Calculated properties

Within DFT (PBE), HfPb2Si3N8 [Pm] (remark: doubtful: the cell and its end members may not have kept one structure) is found to have an energy of mixing from Pb3Si3N8 and Hf3Si3N8 in the P-6 structure of 0.471 meV/atom. Within PET-OMat-S (machine-learned potential), Co4Ru3(100) [C2/m] (d_slab = 12.4 Å) is found to have a surface energy of 2.4 J/m².